When a surface W atom (bonded to 10 W, and to 3 C of the adsorbate; 0.1 Å above the adsorbate-free surface's top heavy atom) beside intact adsorbed (benzene)(1,3-cyclohexadiene)ruthenium on pristine W(110) (coverage 0.88 per nm²) is calculated with PBEsol ΔSCF on r2SCAN+rVV10 geometries (remark: its lab check passed, but had no case like this; partly dissociated, with a bond stretched by over 18%), the W 4f7/2 BE (vs. EF, one-point calibration to experiment) is 31.29 eV and the W 4f7/2 binding energy shift relative to the substrate peak is -0.11 eV.

We ran LAK ΔSCF on r2SCAN geometries on a W atom (bonded to 3 O at 2.07 to 2.29 Å and 6 W at 2.71 to 3.31 Å; bonded to the added O; in the electrode's outer plane) at interstitial O (1.3 Å outside the electrode's outer plane) in a stack of W(110)–amorphous HfO2–W(110) junction with O added at an areal density of 6.2 nm⁻² (remark: atoms' shifts narrowly missed their lab check; one small model of the interface; the stack has a lower, rebuilt form; includes a wider rearrangement of the stack) and found that its Fermi-level-referenced W 4f7/2 binding energy (calibrated with one measured line) is 31.84 eV and its shift in the tungsten 4f binding energy from its average in the interior of the electrode in the structure without the defect is 0.69 eV.

When a W atom (in F4W; bonded to 4 F, and to 2 O of the surface) of the adsorbed product of the step O-H* + O-WF5* → (O)2WF4* + HF (earlier: WF6 binds at O-H and loses F as HF) on α-cristobalite SiO2(101) with 4.9 single silanols per nm² (coverage 0.61 per nm²) is calculated with PBEsol ΔSCF on r2SCAN+rVV10 geometries (remark: its lab check passed, but had no case like this; its calibration, in a metal, may not carry over; the product may have lower forms; less sure, as electrons probably drifted into a level that the hole pulls down; functionals disagree widely; less sure for a transition metal in a compound), the W 4f7/2 BE (vs. E_vac of the adsorbate-free surface, one-point calibration to experiment) is 42.90 eV.

We ran r2SCAN ΔSCF on a W atom (bonded to 1 O at 2.03 Å, 8 W at 2.58 to 3.26 Å and 1 Al at 3.22 Å; 2.1 Å from the defect's centre; in the electrode's outer plane) at an O vacancy (1.4 Å outside the electrode's outer plane) in a stack of W(110)–amorphous Al2O3–W(110) junction with O added at an areal density of 6.2 nm⁻² (remark: atoms' shifts narrowly missed their lab check; one small model of the interface; the stack has a lower, rebuilt form) and found that its Fermi-level-referenced W 4f7/2 binding energy (calibrated with one measured line) is 30.99 eV and its shift in the tungsten 4f binding energy from its average in the interior of the electrode in the structure without the defect is -0.13 eV.

When a W atom (bonded to 1 H at 1.84 Å and 11 W at 2.67 to 3.19 Å; bonded to the added H; 3.2 Å into the electrode from the electrode's outer plane that the polarization points away from) at interstitial H (3.1 Å into the electrode from the electrode's outer plane that the polarization points away from) in a stack of W(001)/orthorhombic Hf0.5Zr0.5O2/W(001) stack with 6.0 extra O atoms per nm² is calculated with LAK ΔSCF on r2SCAN geometries (remark: atoms' shifts narrowly missed their lab check; one small model of the interface; the stack has a lower, rebuilt form), the Fermi-level-referenced W 4f7/2 binding energy (calibrated with one measured line) is 31.10 eV and the shift in the tungsten 4f binding energy from its average in the interior of the electrode in the structure without the defect is 0.07 eV.

We ran PBEsol ΔSCF on r2SCAN+rVV10 geometries on a W atom (in Cl4W; bonded to 4 Cl, and to 2 Ir of the surface) of the adsorbed product of the step WCl5 → WCl4* + Cl* on bare Ir(111) (coverage 0.98 per nm²) (remark: its lab check passed, but had no case like this; its calibration, in a metal, may not carry over; the product may have lower forms; about the mean of a spin-split line; less sure for a transition metal in a compound) and found that its W 4f7/2 BE (vs. EF, one-point calibration to experiment) is 32.39 eV.

When a W atom (in F5W; bonded to 5 F, and to S of the surface) of the adsorbed product of the step S-H* + WF6 → S-WF5* + HF on SH- and H-passivated Ge(100)-2×1 (one of each per dimer, SH lining one side of the row and H the other) (coverage 0.78 per nm²) is calculated with PBEsol ΔSCF on r2SCAN+rVV10 geometries (remark: its lab check passed, but had no case like this; its calibration, in a metal, may not carry over; the product may have lower forms; less sure, as electrons probably drifted into a level that the hole pulls down; functionals disagree widely; less sure for a transition metal in a compound), the W 4f7/2 BE (vs. E_vac of the adsorbate-free surface, one-point calibration to experiment) is 39.88 eV.

When a W atom (in F5W; bonded to 5 F, and to O of the surface) of the adsorbed product of the step O-H* + WF6 → O-WF5* + HF on hydroxylated bixbyite In2O3(111), with 3.4 bridging OH per nm² (coverage 0.56 per nm²) is calculated with HSE06 ΔSCF on r2SCAN+rVV10 geometries (remark: its lab check passed, but had no case like this; its calibration, in a metal, may not carry over; the product may have lower forms; less sure, as electrons probably drifted into a level that the hole pulls down; functionals disagree widely; less sure for a transition metal in a compound), the W 4f7/2 BE (vs. E_vac of the adsorbate-free surface, one-point calibration to experiment) is 41.94 eV.